Computed values

Formula & Symmetry & Case & Theory & Density of states within about 0.4 eV of the Fermi level [states/eV per atom] \\
\hline
rhombohedral PtNiCuAl$_{3}$ intermetallic & R3m, No. 160 & Au$_{Ni}$, 1 in 4 & PBEsol & 0.463 \\